Computed values

Si2Cl6 on hydroxylated α-cristobalite SiO2(101) with 4.9 Q3 silanols per nm², associative (non-dissociative) adsorption at 0.61 nm⁻² / r²SCAN+rVV10 (remark: this method missed its lab check) / adsorption energy, defined as E(adsorbate/surface) − E(surface) − E(free adsorbate): -0.60 eV